DFT results

Task: estimate the r2SCAN+rVV10 result for Mo/β-Si3N4(0001) (single adatom, clean surface) (remark: this method missed its lab check on metal adatoms; the surface is metastable, as it has a lower form).
Answer: adsorption energy from the free atom (negative if bound) -5.211 eV

Task: estimate the PBEsol result for an isolated Ni adatom on Ir(111) under 1.5% biaxial compressive strain (remark: the same calculation in r2SCAN+rVV10 missed its lab check on metal adatoms).
Answer: adsorption energy from the free atom (negative if bound) -4.592 eV

Task: estimate the r2SCAN+rVV10 result for an individual Pd atom on an uncovered AlN(10-10) substrate (remark: this method missed its lab check on metal adatoms).
Answer: adsorption energy from the free atom (negative if bound) -3.053 eV

Q: What does r2SCAN+rVV10 give for a single adsorbed ruthenium atom on (111)-oriented silver strained 1.5% in biaxial tension (remark: this method missed its lab check on metal adatoms)?
A: The adsorption energy from the free atom (negative if bound) is -2.697 eV.

Task: estimate the PBEsol result for a single Pt adatom on Os(0001) (remark: the same calculation in r2SCAN+rVV10 missed its lab check on metal adatoms).
Answer: adsorption energy from the free atom (negative if bound) -6.119 eV

Q: What does PBEsol give for a single adsorbed silver atom on (110)-oriented tungsten strained 3% in biaxial tension (remark: the same calculation in r2SCAN+rVV10 missed its lab check on metal adatoms)?
A: The adsorption energy from the free atom (negative if bound) is -3.163 eV.

Task: estimate the PBEsol result for a single Ir adatom on the uncovered wurtzite ZnO(10-10) surface (remark: the same calculation in r2SCAN+rVV10 missed its lab check on metal adatoms; the adatom is metastable, as it's lower once it enters or rearranges the surface).
Answer: adsorption energy from the free atom (negative if bound) -3.808 eV

Task: estimate the PBEsol result for a single W adatom on Cu(111) with 0.25 ML Mn substituted into the top layer (remark: the same calculation in r2SCAN+rVV10 missed its lab check on metal adatoms; functionals disagree on its spin; the added element's arrangement is assumed).
Answer: adsorption energy from the free atom (negative if bound) -5.386 eV

Task: estimate the HSE06+D3(BJ)//r2SCAN+rVV10 result for the Al adatom on single-layer 1T-HfS2 (remark: the same calculation in r2SCAN+rVV10 missed its lab check on metal adatoms; the program warned about an electronic state; may depend on the cell and k-mesh).
Answer: adsorption energy from the free atom (negative if bound) -2.396 eV

Q: What does r2SCAN+rVV10 give for a single Ga adatom on bare InAs(110) (remark: this method missed its lab check on metal adatoms)?
A: The adsorption energy from the free atom (negative if bound) is -2.023 eV.

Task: estimate the PBEsol result for a single Ta atom adsorbed on monolayer WS2 (remark: the same calculation in r2SCAN+rVV10 missed its lab check on metal adatoms; a closer site of lower spin may have been missed; the adatom is metastable, as it's lower once it enters or rearranges the surface).
Answer: adsorption energy from the free atom (negative if bound) -2.783 eV

Q: What does PBEsol give for an individual Ta atom on the (100) surface of Pt (remark: the same calculation in r2SCAN+rVV10 missed its lab check on metal adatoms; the adatom is metastable, as it's lower once it enters or rearranges the surface)?
A: The adsorption energy from the free atom (negative if bound) is -10.207 eV.

Q: What does rev-vdW-DF2 give for a single Ag adatom on monolayer h-BN under 1.5% of biaxial tension (remark: the same calculation in r2SCAN+rVV10 missed its lab check on metal adatoms)?
A: The adsorption energy from the free atom (negative if bound) is -0.195 eV.

Q: What does rev-vdW-DF2 give for a single N adatom on bare RuO2(110) (remark: not checked against measurements; the adatom is metastable, as it's lower once it enters or rearranges the surface)?
A: The adsorption energy from the free atom (negative if bound) is -4.008 eV.

Q: What does rev-vdW-DF2 give for an individual H atom on an uncovered TaC(100) substrate (remark: not checked against measurements)?
A: The adsorption energy from the free atom (negative if bound) is -2.465 eV.

Task: estimate the r2SCAN+rVV10 result for a single Re atom adsorbed on monolayer MoTe2 (remark: this method missed its lab check on metal adatoms; the adatom is metastable, as it's lower once it enters or rearranges the surface).
Answer: adsorption energy from the free atom (negative if bound) -1.460 eV